DFT results

diamond cubic elemental silicon (space group Fd-3m), vacancy-O pair (V<sub>Si</sub>–O<sub>i</sub>), total spin moment of 1 μB in the +1 charge state and 0 μB in the 0 charge state by DD-r2SCAN (remark: a lower electronic state was found; other motions may carry the capture; from an extrapolated curve; such barriers missed their lab check, and real ones can be far lower) → Marcus capture barrier (electron capture at charge +1) 0.27 eV
gaseous iodomethane (CH3I), I atom (bonded to C), isolated molecule by HSE06 ΔSCF on r2SCAN+rVV10 geometries → core-level I 3d5/2 binding energy (from the vacuum level, calibrated to one measured line) 626.71 eV, core-level I 3d5/2 binding-energy shift (relative to I bonded to H in gaseous HI) -0.85 eV
clean (0001) surface of β-Si<sub>3</sub>N<sub>4</sub>, Cl atom (bonded to B, and to Si of the surface; one of 3 alike) of intact adsorbed BCl3, adsorbed at a surface density of 0.67 × 10¹⁴ per cm² by PBEsol ΔSCF on r2SCAN+rVV10 geometries (remark: not checked against measurements; the surface is metastable, as it has a lower form; at best metastable, as a reacted form is lower) → core-level Cl 2p3/2 binding-energy shift (relative to Cl bonded to B in gaseous BCl3) -0.21 eV
CH<sub>3</sub>CH<sub>2</sub>CH adsorbate on Ir(111) by rev-vdW-DF2 → shortest bond from adsorbate C to surface Ir 2.09 Å, longest C-H bond length within the adsorbate 1.14 Å, longest C-C bond length within the adsorbate 1.53 Å